First-principles data

Q: What does DFT-PBEsol give for a single Co adatom on Al(111) with 0.25 ML Ti substituted into the top layer (remark: the same calculation in r2SCAN+rVV10 missed its lab check on metal adatoms; the adatom is metastable, as it's lower once it enters or rearranges the surface; functionals disagree on its spin; the added element's arrangement is assumed)?
A: The energy change on adsorbing an isolated atom on the surface (negative if bound) is -4.394 eV.

Q: What does PBE0-D3(BJ)/SMD//B3LYP-D4 give for aqueous-phase scission of the hafnium–oxygen bond in Hf(OH)₃-OHf(OH)₃ (a molecular model for HfO₂) by H₃PO₄ (no additional explicit H2O molecules, 1 mol/L etchant, path in which the incoming group first binds to the metal) (remark: this method missed its lab check; includes the metal's uptake of water; the metal may hold too few waters; forms with a further bridge, which can be much lower, were left out)?
A: The Gibbs free energy of the reactant complex relative to the separated reactants at 25 °C is -31.9 kJ mol⁻¹, the Gibbs free energy of the first intermediate (bond intact, new non-water ligand on the metal) relative to the separated reactants at 25 °C is -30.6 kJ mol⁻¹, the Gibbs energy of the 2nd intermediate with respect to the infinitely separated reactants at 25 °C (bond retained, new group other than water coordinated to the metal) is -81.7 kJ mol⁻¹, the Gibbs free energy of the third intermediate (bond intact, new non-water ligand on the metal) relative to the separated reactants at 25 °C is -54.6 kJ mol⁻¹, the relative Gibbs energy of TS4 (Hf-O bond forming, 25 °C, separated reactants = 0) is -42.8 kJ mol⁻¹ and the ΔG_INT4 relative to infinitely separated reactants (bond unbroken, new group other than water bound to the metal), 25 °C is -80.8 kJ mol⁻¹.

Q: What does rev-vdW-DF2 give for the transfer of one chlorine atom from Al(CH₃)₂Cl* to the surface, leaving Al(CH₃)₂*, on Al/Rh-terminated RhAl(110) at an initial coverage of 15.8 Al* per nm² (surface cell area 1.01 nm²) (remark: this method missed its lab check on clean surfaces' barriers; the surface itself rearranges)?
A: The activation energy from the adsorbed reactant is 0.27 eV, the ETS − E(gas-phase reactant) is -1.05 eV and the change in transition-state energy from the clean surface, with both energies relative to the gas is 0.49 eV.

Task: estimate the binary-encounter-Bethe (BEB) theory on G0W0 levels//ωB97X-D3(BJ) result for gaseous Ta(OEt)3 (name: triethoxotantalum) (remark: not checked against measurements).
Answer: ionization rate constant Kiz for Maxwellian electrons at Te = 2 eV 3.5e-15 m³/s, ionization rate constant Kiz for Maxwellian electrons at Te = 3 eV 1.4e-14 m³/s, ionization rate constant Kiz for Maxwellian electrons at Te = 5 eV 5.7e-14 m³/s and ionization rate constant Kiz for Maxwellian electrons at Te = 10 eV 2.3e-13 m³/s

Q: What does DFT-HSE06 give for Te_Se in orthorhombic antimony selenide (4c site, 3 antimony neighbours, average distance 2.87 Å, chemical potentials fixed at the pure-element values) (remark: not checked against measurements)?
A: The ΔHf (EF = E_VBM + Eg/2) is 0.40 eV, the favoured charge state with the Fermi energy at the middle of the band gap is 0.00 e, the ΔEf(q = +2) with the Fermi energy at the VBM is -0.20 eV and the ΔEf(q = 0) with the Fermi energy at the VBM is 0.40 eV.

Q: What does LAK + Landauer transport give for Ag solute at the (112̄1)[11̄00] STGB in hcp Ru (substitutional solute on the Ru site, 1.19 atoms nm⁻²) (remark: the same calculation in r2SCAN missed its lab check on pure metals' clean boundaries; may not be converged)?
A: The solute-induced increase in specific grain boundary resistance is 0.084 fΩ m², the specific resistance (resistance × area) is 0.482 fΩ m², the mean electron reflectance is 43.0 % and the Landauer–Büttiker conductance per unit area is 0.8936 ×10¹⁵ S/m².

Q: What does DD-PBE0 on HSE06 geometries give for the Au_Si–Crᵢ pair in silicon (Si) (charge -1, spin 2, about Cs symmetry, nucleus: Si with 4 Si at 2.31 to 2.36 Å, 4.8 Å from the atom with the most spin, mean of 2 alike) (remark: sensitive to the k-mesh)?
A: The spin-up minus spin-down electron count in the atom's Voronoi cell is 0.019 electrons.

Task: estimate the ωB97X-D3(BJ) result for the gas-phase insertion SiH(N(CH3)2)3 + GeH2 → CH3N(CH3)Si(GeH3)(N(CH3)2)N(CH3)CH3.
Answer: d(Si-H) for the reacting bond of reactant 1 1.49 Å, Mayer bond order of the reacting Si-H bond in the first reactant 0.97 and q_Hirshfeld(Si) in the first reactant 0.41 e

Q: What does r2SCAN with HSE06 band edges give for Ir_Al in Al₇BN₈ in Cm (atomically ordered alloy, substitution at the 4b Wyckoff site, 4 neighbouring N atoms, average site–N distance 1.90 Å)?
A: The q_max (stable charge states) is 3 e and the lowest thermodynamically stable charge state is -4 e.

Task: estimate the DFT-HSE06 result for Hᵢ in h-boron nitride in P6₃/mmc (total magnetic moment 1 μB for q = 0 and 0 μB for q = -1) (remark: one charge is never the lowest (negative U); such barriers missed their lab check, and real ones can be far lower).
Answer: Marcus barrier height for electron trapping at the defect with charge 0 1.13 eV

Task: estimate the DFT-HSE06 result for the Zn_Ga–Va_Ga pair in gallium nitride (GaN) (charge -1, spin 3/2, about C1 symmetry, nucleus: Ga with 4 N at 1.93 to 1.95 Å, 5.16 Å from the atom with the most spin) (remark: the isotropic part lacks core polarization).
Answer: Fermi contact term for ⁶⁹Ga -33.4 MHz and dipolar hyperfine coupling T(⁶⁹Ga) (A∥ = A_iso + 2T) 1.07 MHz

Task: estimate the rev-vdW-DF2 result for the AlH(CH₃)₂/CoAl(110) adsorption system (Al/Co-terminated, 3.3 PF₃/nm² preadsorbed) (surface cell area 0.91 nm²) (remark: a pose with a barely broken bond is lower; an adsorbed state may be short-lived; only a state on top of the layer, and a chemisorbed one may have been missed; it may split as it lands).
Answer: Bader charge on the adsorbate (net) 0.03 e, work function change upon adsorption, ΔΦ 0.01 eV and largest harmonic frequency of the adsorbed species 3016 cm⁻¹